DFT results

Formula & Method & ΔEf [eV/atom] \\
\hline
full-Heusler Ni₂NbSn & B3LYP & -0.20 \\